DFT results

When the Pt(111)/wz-Al<sub>0.67</sub>Sc<sub>0.33</sub>N(0001)/Pt(111) heterostructure under short-circuit conditions (8 cation planes thick, ordered alloy with zigzag chains of the rarer cation, fcc Pt strained to fit the film, abrupt single-domain model, with Mo in place of the metal of the electrode's first plane at its top interface, polarized away from the top interface, at the interface that the polarization points away from) is calculated with r2SCAN+rVV10 (remark: not checked against measurements; an electrode reconstructed), the areal density of contacts from the film's Sc to the electrode's Mo is 14.5 per nm², the shortest length of contacts from the film's Sc to the electrode's Mo is 2.69 Å and the mean length of contacts from the film's Sc to the electrode's Mo is 3.18 Å.